We ran PET-OMAD-S (machine-learned potential) on Zr2Si2TeSe (P4mm) (+2% biaxial strain in the (110) plane) (remark: without LO-TO splitting) and found that its highest zone-center phonon is 322 cm-1.
When tetragonal BTaO₄ (#141) is calculated with DFT-PBEsol (remark: without LO-TO splitting), the highest zone-center phonon is 986 cm-1.
We ran DFT (r2SCAN) on cubic CdHfF₆ (#225) and found that its density is 4.477 g/cm³, its mean distance to the nearest neighbour is 2.027 Å, its lattice constant a is 8.438 Å and its mean distance from the Hf site to its 6 nearest neighbours is 2.000 Å.
We ran DFT-PBEsol on rhombohedral ordered BaSe₀.₅Te₀.₅ (#166) (remark: without LO-TO splitting) and found that its highest zone-center phonon is 120 cm-1.
When tetragonal TiRhCu₂ (#139) is calculated with DFT (r2SCAN), the volume is 13 Å³/atom.
We ran DFT (LDA) on cubic Sr₂AuSb (#225) and found that its formation energy is -1.0 eV/atom.
We ran DFT (LDA) on tetragonal Mg₂ScSn (#123) and found that its volume is 20 Å³/atom.
When cubic HfNbZn₂ (#225) is calculated with DFT (LDA), the volume is 16 Å³/atom.
We ran DFT-PBEsol on TiAgB (Cmcm) (+2.4% biaxial strain in the (100) plane) and found that its volume is 13 Å³/atom.
We ran MS1 on rhombohedral Rb₂SrSe₂O₈ (#166) and found that its formation energy is -1.7 eV/atom.
We ran hybrid DFT (HSE06) on tetragonal Rb₂NaInF₆ (#87) and found that its calculated smallest direct gap is 7.756 eV.
We ran rSCAN on cubic VCr (#221) (on the lattice of VMo) (remark: doubtful) and found that its calculated band gap is 0.0 eV.